Formula	Space group	Case	Method	G₀W₀ quasiparticle gap opening relative to HSE06 [eV]
CdTe	Pm-3n	start: HSE06	derived from G0W0@HSE06	0.44